Simulation summary

Formula  Symmetry  Case  Theory  Remark  Result
IrRhSnTi  I-4m2, No. 119  -  HISS  doubtful: the average over energy may be far from the value at the Fermi level itself, and can even change the other way  density of states within about 0.2 eV of the Fermi energy 0.075 states/eV per atom
FeGeRuTi  F-43m, No. 216  uniaxial [001] strain of +3%  PBEsol  without LO-TO splitting  highest-frequency Γ mode without LO–TO splitting 272 cm^-1
AlAsIn3P3  R3m, No. 160  -  r²SCAN  -  lowest optical-branch frequency at the BZ center (negative for an imaginary mode) 64.76 cm^-1; mean high-frequency relative permittivity 9.377; average lattice thermal conductivity at 300 K 25.47 W/mK; κ_lat ⊥ c at 300 K 24.03 W/mK; c-axis lattice thermal conductivity at 300 K 28.35 W/mK; average lattice thermal conductivity of the isotopically pure crystal at 300 K 25.57 W/mK
Se  C2/m, No. 12  at p = 4 GPa  r²SCAN+D3(BJ)  -  lowest optical-branch frequency at the BZ center (negative for an imaginary mode) -120.7 cm^-1
HfMgO6ScY  R3, No. 146  biaxially strained by -2.4% in the (0001) plane  DD-r²SCANH  -  calculated lowest direct bandgap 7.628 eV
Ba3HfO9Zr2  P-3m1, No. 164  -  r²SCAN  -  lowest optical-branch frequency at the BZ center (negative for an imaginary mode) 88.32 cm^-1; mean high-frequency relative permittivity 4.435; directionally averaged long-wavelength refractive index 2.106; ne − no 0.000
CuHf2Mo  P4/mmm, No. 123  -  PET-MAD-S 1.6 (machine-learned potential)  -  V/N 17.6 Å3/atom
B20 PtAl  P213  +1.6% biaxial strain in the (111) plane  r²SCAN  -  V/N 14.8 Å3/atom